First-principles data

* monoclinic InAl3Ag4Mg2Sr2 in Cm, no. 8: r2SCAN formation energy -0.26 eV per atom
* rhombohedral Zn3Mg2S3Te2 in R3m, no. 160: r2SCAN volume 24.5 Å³ per atom
* orthorhombic AuPtPdHf in F222, no. 22: HSE06 theoretical band gap 0.00 eV
* tetragonal Cu4MgP2 in P42/mnm, no. 136, (001) biaxial strain, ε = -2.4%: r2SCAN lattice constant a 6.947 Å, lattice constant c 3.831 Å, density 6.116 g/cm³, mean distance to the nearest neighbour 2.320 Å, shortest distance from Mg to its first shell of neighbours 2.651 Å, longest distance from Mg to its first shell of neighbours 3.146 Å
* LaPdZnGe2 in I-4m2, -1% biaxial strain in the (110) plane: HSE06 volume 19.1 Å³ per atom
* cubic CuMoNbZr in F-43m, no. 216, same cell size and shape as ZrNbMoIr: PBEsol density of states within about 0.2 eV of the Fermi level 0.876 states/eV per atom, mean Fermi velocity 3.775 10⁵ m/s, Drude plasma energy (mean over directions) 4.701 eV, resistivity times mean free path, ρλ (mean over directions) 9.596 10⁻¹⁶ Ω m²
* CuCd2GaTe4 in I-42m: SevenNet-0 (machine-learned potential) (remark: without LO-TO splitting) highest zone-center phonon frequency 172 cm⁻¹
* Janus SnSSe in P3m1, +1% uniaxial strain along [11-20]: LDA energy relative to the unstrained cell 0.672 meV/atom, uniaxial stress, positive in tension 1.004 GPa
* hexagonal AlNi2Sc in P63/mmc, no. 194: PBEsol (remark: without LO-TO splitting) highest zone-center phonon frequency 355 cm⁻¹
* hexagonal VWSi2 in P-6m2, no. 187: r2SCAN formation energy -0.13 eV per atom
* tetragonal AlNi2AgO4 in I-42m, no. 121, (110) biaxial strain, ε = +2.4%: LDA+U (remark: doubtful: the cell isn't fully relaxed) net magnetic moment 0.50 μB per atom
* K2TeSOF4 in Cm, on the lattice of Rb2TeSOF4: r2SCAN mean distance to the nearest neighbour 2.143 Å, mean distance from the K site to its first shell of neighbours 3.112 Å